First-principles data

Bi2InSbTe6 (#8) was studied in PBE+D3 (remark: doubtful: it includes the strain energy of another functional's geometry), where its energy of formation equals -0.22 eV/atom.
A two-dimensional structure of MoTe4Br (#2) (number of layers: 1) was studied in DFT-LDA, where its ionization energy equals 5.38 eV.
Within r2SCAN+D3(BJ)-ATM, TiSnGeSiO8 (P1) is found to have a mean electron mass of 0.92 m_e.
Within GGA-PBEsol, the (010) surface of Ta2NbP3 (#38) (8.2 Å slab) (remark: doubtful: the cell's symmetry or starting geometry may have kept it from a lower structure) is found to have a work function of 4.22 eV.
The neutral point defect Va_{In} in In3Al2GaN6 (#157) (36-atom host supercell, chemical potentials taken from the elemental phases) was studied in GGA-PBEsol, where its defect formation energy equals 6.14 eV.
Within PBE+rVV10L, the point defect Au_{Co} (next to 6 Co and 6 Cu) in Co2CuAg (#187) (dopant: Au, 25%) is found to have a density of states within about 0.4 eV of the Fermi level of 0.884 states/eV per atom, a spin polarisation near the Fermi level of -63.64 % and a largest spin moment on one atom of 1.775 μB.
Within GGA-PBE, the (110) surface of Heusler Co2MnGa (Fm-3m) (4.0 Å film) is found to have a net moment of 1.59 μB/atom.
Within DFT-LDA, the point defect C_{N} (site 4 of 4) in Si2GeN4 (#11) (1/16 substitution) is found to have a substitution energy of 3.94 eV.